When Ga2NP (Cm) ([100] axis strained by +2%, remaining dimensions unchanged) is calculated with PET-OMat-S (machine-learned potential), the strain energy is 3.738 meV per atom and the applied uniaxial stress (σ > 0 for tension) is 3.704 GPa.
We ran PBE on PdAg2P2O7 (C2/c) (ε_biax = +2% in the (010) plane) and found that its strain energy is 1.849 meV per atom and its average in-plane normal stress (+ tensile, − compressive) is 0.964 GPa.
We ran r2SCAN on In2Sc2YN5 (Imm2) ((001)-plane biaxial strain: +2%, cell clamped out of plane) and found that its strain energy is 13.85 meV per atom and its average in-plane normal stress (+ tensile, − compressive) is 8.445 GPa.
When Cs2ZrF4Br2 (P4/mmm) (-1% uniaxial strain along [001]) is calculated with SCAN (remark: doubtful: it includes the strain energy of another functional's geometry), the strain energy is -1.549 meV per atom.
We ran SevenNet-l3i5+D3(BJ) (machine-learned potential) on Zn4SnGeSi2N8 (P1) (-3% uniaxial strain along [100]) and found that its strain energy is 9.135 meV per atom and its applied uniaxial stress (σ > 0 for tension) is -8.359 GPa.
We ran Stillinger-Weber (force field) on a sheet of WSeTe (biaxial strain ε_∥ = +1%) and found that its strain energy is 2.611 meV per atom and its avg. in-plane σ_2D (tension > 0) is 1.216 N/m.
We ran PBE on fluorite CaF2 (ε_[110] = +1.5%, uniaxial) and found that its strain energy is 0.882 meV per atom and its applied uniaxial stress (σ > 0 for tension) is 1.306 GPa.
When GaIn4CuS8 (F-43m) ((111)-plane biaxial strain: +2%, cell clamped out of plane) is calculated with PET-OMAD-S (machine-learned potential), the strain energy is 8.512 meV per atom and the average in-plane normal stress (+ tensile, − compressive) is 3.149 GPa.
We ran PET-MAD-S 1.6 (machine-learned potential) on ordered Mg0.25Zn0.75O (P3m1) (ε_biax = +0.5% in the (0001) plane) and found that its strain energy is 0.398 meV per atom and its average in-plane normal stress (+ tensile, − compressive) is 1.074 GPa.
We ran r2SCAN+rVV10 on ordered W0.75Mo0.25SeTe (Pm) (under +3.6% shear between [001] and [010]) and found that its strain energy is 1.351 meV per atom and its shear stress τ is 0.485 GPa.
We ran PBE on LuY2LaO6 (Cm) (ε_biax = -0.75% in the (100) plane) and found that its strain energy is 1.444 meV per atom and its average in-plane normal stress (+ tensile, − compressive) is -2.008 GPa.
We ran MACE-MPA-0+D3(BJ) (machine-learned potential) on NbLiO3 (C2/m) (ε_biax = +2% in the (001) plane) and found that its strain energy is 6.768 meV per atom and its average in-plane normal stress (+ tensile, − compressive) is 4.422 GPa.
When ordered ZnSe0.5Te0.5 (P2) (ε_biax = -1.2% in the (100) plane) is calculated with PBEsol, the strain energy is 2.328 meV per atom and the average in-plane normal stress (+ tensile, − compressive) is -1.399 GPa.
When Sn4ZrS8Se2 (P3m1) (ε_biax = +0.5% in the (0001) plane) is calculated with PET-OMat-S+D3(BJ) (machine-learned potential), the strain energy is 0.540 meV per atom and the average in-plane normal stress (+ tensile, − compressive) is 0.740 GPa.
We ran PET-OMat-S (machine-learned potential) on FeMnP2 (Pmn21) (under +4.5% shear between [001] and [100]) and found that its strain energy is 9.851 meV per atom and its shear stress τ is 6.243 GPa.
We ran optB88-vdW on NbHfPb2O6 (P4/mmm) ((001)-plane biaxial strain: +1.5%, cell clamped out of plane) (remark: doubtful) and found that its strain energy is 8.030 meV per atom.